Compound; Space group; System; Functional; Result; lab value
titanium(IV) oxide (TiO2); P42/nmc; -; PBE; "ρ_calc 4.333 g/cm³; average nearest-neighbor distance ⟨d_NN⟩ 1.895 Å; lattice constant a 3.394 Å; c 5.314 Å; avg. NN distance at the Ti site (4 neighbors) 1.895 Å"; TiO2 (tetragonal 4/mmm): density = 4250 kg/m³ (single crystal)
Zn3MgO4; Cm; Cm atomic arrangement with 46% mixed pairs; PBE; "ρ_calc 4.785 g/cm³; average nearest-neighbor distance ⟨d_NN⟩ 1.992 Å; lattice constant a 10.55 Å; lattice parameter b 6.575 Å; c 7.753 Å; β angle of the conventional unit cell 132.8 degrees"; -
ZrHfSr2O6; P4/mmm; -; PBE; "ρ_calc 6.254 g/cm³; average nearest-neighbor distance ⟨d_NN⟩ 2.245 Å; lattice constant a 5.879 Å; c 4.156 Å; avg. NN distance at the Zr site (6 neighbors) 2.085 Å"; -
AlScO3; Pm-3m; -; r2SCAN; "ρ_calc 4.238 g/cm³; average nearest-neighbor distance ⟨d_NN⟩ 1.954 Å; lattice constant a 3.609 Å; avg. NN distance at the Sc site (12 neighbors) 2.552 Å"; AlScO3 (perovskite, Pnma): density = 4.28 g/cm³
Ti2MnCdO6; R-3; R-3 atomic arrangement with 100% mixed pairs; PBE; "ρ_calc 5.138 g/cm³; average nearest-neighbor distance ⟨d_NN⟩ 1.946 Å; lattice constant a 5.233 Å; c 29.36 Å"; -
In3AlAs4; P3m1; -; PBEsol; "ρ_calc 5.198 g/cm³; average nearest-neighbor distance ⟨d_NN⟩ 2.565 Å; lattice constant a 4.221 Å; c 13.89 Å; mean first-shell distance at the As site 2.589 Å"; -
AlNbHfC; P-6m2; -; r2SCAN; "ρ_calc 8.320 g/cm³; average nearest-neighbor distance ⟨d_NN⟩ 2.390 Å; lattice constant a 3.185 Å; c 28.21 Å"; -
phenacite-type trigermanium tetranitride; -; -; PBEsol; "ρ_calc 5.246 g/cm³; average nearest-neighbor distance ⟨d_NN⟩ 1.837 Å; lattice constant a 8.057 Å; c 3.085 Å; avg. NN distance at the Ge site (4 neighbors) 1.841 Å"; "a = 8.038, c = 3.074 Å (β); Ge3N4 (hexagonal): density = 5.25 g/cm³ (powder, 298 K)"
Fe2PtPd; Pmm2; -; PBEsol; "ρ_calc 12.92 g/cm³; average nearest-neighbor distance ⟨d_NN⟩ 2.625 Å; lattice constant a 3.769 Å; lattice parameter b 3.774 Å; c 11.20 Å; avg. NN distance at the Pd site (12 neighbors) 2.672 Å"; -
gamma-trisilicon tetranitride; -; -; PBEsol; "ρ_calc 4.013 g/cm³; average nearest-neighbor distance ⟨d_NN⟩ 1.806 Å; lattice constant a 7.744 Å; mean first-shell distance at the Si site 1.854 Å"; density = 4.012 g/cm³ (γ (cubic spinel), polycrystal), a = 7.8 Å (γ, powder, X-ray diffraction)
galena (lead monosulfide); -; ε_[110] = +4.5%, uniaxial; PBE; "ρ_calc 7.206 g/cm³; average nearest-neighbor distance ⟨d_NN⟩ 2.993 Å; distance from lead to the closest atom in its first coordination shell 2.993 Å; longest Pb bond length in the first coordination shell 3.038 Å; mean transverse strain ε_trans -1.335 %"; unstrained PbS (galena, Fm-3m): density = 7.58 g/cm³ (298 K, approximate)
cubic germanium(II) telluride; -; (001)-plane biaxial strain: +3%; PBEsol; "ρ_calc 6.088 g/cm³; average nearest-neighbor distance ⟨d_NN⟩ 2.948 Å; distance from germanium to the closest atom in its first coordination shell 2.948 Å; longest Ge bond length in the first coordination shell 3.042 Å; strain perpendicular to the (001) plane -0.037 %"; unstrained GeTe (halite, Fm-3m): density = 6.14 g/cm³